crystal & space group & theory & linear dichroism of the N K edge [Mb] & depth of the N K edge's first peak under the conduction band by the Bethe-Salpeter equation [eV] \\
\hline
F6 N1 O2 P1 & C2/m & BSE on r2SCAN & 22.997 & 9.6 \\
F4 H3 N1 O2 & P1 & BSE on r2SCAN & 22.029 & 9.0 \\
F4 H1 N1 & P21 & BSE on r2SCAN & 12.481 & 9.4 \\
CH3NH3F & R3m & BSE on r2SCAN & 6.466 & 0.9 \\
(NO)(PF6) & R3 & BSE on r2SCAN & 26.040 & 9.2 \\
Br1 F4 N1 O1 & I4cm & BSE on r2SCAN & 25.456 & 6.4 \\
F6 H3 N1 & P21 & BSE on r2SCAN & 10.437 & 9.4 \\
(NF3)(BrF5) & Cm & BSE on r2SCAN & 17.326 & 5.4 \\